Computed values

compound & space group & case & functional & result \\
\hline
CuAgZnGeS$_4$ & No. 82 & +1.12% shear strain between [110] and [001] & DFT (PBEsol) & strain energy 0.293 meV per atom; τ$_{shear}$ 0.426 GPa \\
ordered Mg$_{0.4}$Cd$_{0.6}$S$_{0.2}$Se$_{0.8}$ & No. 160 & +0.75% biaxial strain in the (0001) plane & r2SCAN meta-GGA & strain energy 0.854 meV per atom; direction-averaged in-plane stress σ$_{ip}$ (positive for tension) 0.668 GPa \\
Sr$_2$CN$_2$F$_2$ & No. 164 & -1% uniaxial strain along [1-100] & DFT (PBEsol) & strain energy 0.363 meV per atom; uniaxial tensile stress (negative in compression) -0.702 GPa \\
Be2ZnHgS4 & P-42m & -0.5% biaxial strain in the (001) plane & r2SCAN meta-GGA & strain energy 0.304 meV per atom; direction-averaged in-plane stress σ$_{ip}$ (positive for tension) -0.539 GPa \\